{"formula": "cesium gold zinc selenide (CsAuZnSe2)", "sg": "Cmme, No. 67", "xc": "BEEF-vdW", "ΔEf [eV/atom]": -0.79}
{"formula": "Al2Cs2As2S", "sg": "C2/m, No. 12", "xc": "RPA@r2SCAN", "ΔEf [eV/atom]": -1.01}
{"formula": "cubic antiperovskite Sr3GeO", "sg": "Pm-3m", "xc": "SevenNet-l3i5 (machine-learned potential)", "ΔEf [eV/atom]": -1.41}
{"formula": "intermetallic Ti2MoAl", "sg": "P4/mmm, No. 123", "xc": "HSE06", "ΔEf [eV/atom]": -0.37}
{"formula": "V4Pt", "sg": "R-3m", "xc": "r2SCAN", "ΔEf [eV/atom]": -0.32}
{"formula": "intermetallic HfZrMoRh", "sg": "P4mm, No. 99", "xc": "r2SCAN", "ΔEf [eV/atom]": -0.50}
{"formula": "lithium copper sulfide (LiCuS)", "sg": "P6_3/mmc, No. 194", "xc": "PET-OMat-S (machine-learned potential)", "ΔEf [eV/atom]": -0.71}
{"formula": "SnW3S7Se", "sg": "P3m1, No. 156", "xc": "rVV10", "ΔEf [eV/atom]": -0.59}
{"formula": "indium aluminum antimonide (In2AlSb3)", "sg": "Cm, No. 8", "xc": "HSE06", "ΔEf [eV/atom]": 0.01}
{"formula": "CaSiO2S", "sg": "P4mm, No. 99", "xc": "HSE06", "remark": "doubtful: it includes the strain energy of another functional's geometry", "ΔEf [eV/atom]": -2.30}
{"formula": "Mg3HgO4", "sg": "C2/m", "xc": "TM", "ΔEf [eV/atom]": -2.11}
{"formula": "intermetallic HfCoAl5", "sg": "P4/mmm, No. 123", "xc": "r2SCAN", "ΔEf [eV/atom]": -0.45}
{"formula": "ZnCd3O2S2", "sg": "C2", "xc": "MACE-MPA-0+D3(BJ) (machine-learned potential)", "ΔEf [eV/atom]": -0.97}
{"formula": "Hf3S4Te2", "sg": "P-3m1, No. 164", "xc": "rVV10", "ΔEf [eV/atom]": -1.37}
{"formula": "CdAg2GeSeTe3", "sg": "Cm, No. 8", "xc": "SG4", "ΔEf [eV/atom]": -0.11}
{"formula": "zirconium niobium phosphide (ZrNbP2)", "sg": "R3m, No. 160", "xc": "PBEsol", "ΔEf [eV/atom]": -1.17}
{"formula": "GaAl6P7", "sg": "I-4m2", "xc": "PBEsol", "ΔEf [eV/atom]": -0.55}
{"formula": "intermetallic NiAl", "sg": "P3m1, No. 156", "lab value": "NiAl (β′, Pm-3m): formation enthalpy = -118 kJ/mol (298 K)", "xc": "HSE06", "remark": "doubtful: it includes the strain energy of another functional's geometry", "ΔEf [eV/atom]": -0.25}
{"formula": "ZrSrSi2O7", "sg": "Cmcm, No. 63", "xc": "LDA", "remark": "doubtful: it includes the strain energy of another functional's geometry", "ΔEf [eV/atom]": -3.33}
{"formula": "intermetallic Lu6CoRhNi4", "sg": "I4/mmm, No. 139", "xc": "MACE-MPA-0 (machine-learned potential)", "ΔEf [eV/atom]": -0.53}
{"formula": "Hg4MgSe3Te2", "sg": "R3m, No. 160", "xc": "PET-MAD-S 1.6 (machine-learned potential)", "ΔEf [eV/atom]": -0.44}
{"formula": "BeAg2GeTe3Se", "sg": "P1", "xc": "PBEsol", "ΔEf [eV/atom]": -0.15}
{"formula": "intermetallic La2ZnCu", "sg": "Amm2, No. 38", "xc": "PET-OMat-S (machine-learned potential)", "ΔEf [eV/atom]": -0.21}
{"formula": "intermetallic MoRu3Al2", "sg": "P4/mmm, No. 123", "xc": "LDA", "ΔEf [eV/atom]": -0.46}